G0W0 with the Bethe-Salpeter equation (from r²SCAN) predicts that Sn2O3 (R-3) has an energy of the lowest direct exciton by G0W0 and the Bethe-Salpeter equation of 3.95 eV and a calculated binding energy of the exciton that the optical gap counts of 0.32 eV.

G0W0 with the Bethe-Salpeter equation (from r²SCAN) gives LiMg2InO4 (I4/mmm, tetragonal) an energy of the lowest direct exciton by G0W0 and the Bethe-Salpeter equation of 5.59 eV and a calculated binding energy of the exciton that the optical gap counts of 0.36 eV.

G0W0 with the Wannier-Mott model (from r²SCAN) gives Mg2AlGe2P5 (C2221) (remark: with the binding by the Wannier-Mott model) an energy of the lowest direct exciton by G0W0 and the Bethe-Salpeter equation of 2.45 eV.

G0W0 with the Bethe-Salpeter equation (from r²SCAN) predicts that KW2O4F5 (P2/c, monoclinic) has an energy of the lowest direct exciton by G0W0 and the Bethe-Salpeter equation of 4.20 eV and a calculated binding energy of the exciton that the optical gap counts of 2.38 eV.